Simulation summary

InGa2PSb2 (Imm2), +2.4% uniaxial strain along [100] / DFT (PBEsol) / E(ε) − E(0) 3.659 meV per atom / uniaxial stress σ (positive in tension) 1.775 GPa
AsGa6Sb5 (Cm), +0.75% shear strain between [001] and [010] / PET-MAD-S 1.6 (machine-learned potential) / E(ε) − E(0) 0.075 meV per atom / shear stress σs 0.139 GPa
Mo2N7W5 (P-6m2), +1.5% shear strain between [0001] and [11-20] / SevenNet-0 (machine-learned potential) / E(ε) − E(0) 0.173 meV per atom / shear stress σs 0.425 GPa
cubic cesium cadmium trichloride, +3% biaxial strain in the (001) plane / BLYP / E(ε) − E(0) 8.027 meV per atom / ⟨σ∥⟩ (tension positive) 1.243 GPa
rock-salt stannous telluride (Fm-3m), -1% biaxial strain in the (001) plane / PET-OMat-S (machine-learned potential) / E(ε) − E(0) 2.372 meV per atom / ⟨σ∥⟩ (tension positive) -1.185 GPa
O2PbSn (P4mm), -3% biaxial strain in the (001) plane / r2SCAN+rVV10 / E(ε) − E(0) 18.38 meV per atom / ⟨σ∥⟩ (tension positive) -5.381 GPa
ordered Hf0.25Zr0.75Se2 (P-3m1), +0.8% biaxial strain in the (0001) plane / PET-OMat-S+D3(BJ) (machine-learned potential) / E(ε) − E(0) 1.326 meV per atom / ⟨σ∥⟩ (tension positive) 1.051 GPa
MgAl3 (Cmmm), +3% biaxial strain in the (001) plane / PBE+D4 (remark: doubtful) / E(ε) − E(0) 9.781 meV per atom
FeNaO6Y2 (R-3), +1.5% uniaxial strain along [0001] / PET-OMat-S (machine-learned potential) / E(ε) − E(0) 1.079 meV per atom / uniaxial stress σ (positive in tension) 1.839 GPa
GaInPSb (Pmm2), +1.2% biaxial strain in the (100) plane / SevenNet-l3i5+D3(BJ) (machine-learned potential) / E(ε) − E(0) 2.201 meV per atom / ⟨σ∥⟩ (tension positive) 1.079 GPa
ordered Sn0.25Si0.25Ge0.5 (P3m1), +1.5% biaxial strain in the (0001) plane / DFT (PBEsol) / E(ε) − E(0) 4.947 meV per atom / ⟨σ∥⟩ (tension positive) 2.193 GPa
ordered Mg0.4Zn0.6O (Imm2), -3% biaxial strain in the (010) plane / rigid-ion Morse (force field) / E(ε) − E(0) 12.84 meV per atom / ⟨σ∥⟩ (tension positive) -5.552 GPa
Ga4PAsSb2 (P1), +2.25% uniaxial strain along [100], other dimensions held / DFT (PBE) / E(ε) − E(0) 3.983 meV per atom / uniaxial stress σ (positive in tension) 2.276 GPa
ordered Sn0.75Si0.25O2 (R-3), +3% biaxial strain in the (10-10) plane / PET-OMat-S (machine-learned potential) / E(ε) − E(0) 21.15 meV per atom / ⟨σ∥⟩ (tension positive) 9.935 GPa
ordered Ga0.75Al0.25As (P-4m2), +2% biaxial strain in the (001) plane / r2SCAN+D3(BJ) / E(ε) − E(0) 6.731 meV per atom / ⟨σ∥⟩ (tension positive) 2.337 GPa
I2MgO6 (P21), +2.25% shear strain between [010] and [001] / MACE-MPA-0+D3(BJ) (machine-learned potential) / E(ε) − E(0) 0.762 meV per atom / shear stress σs 0.747 GPa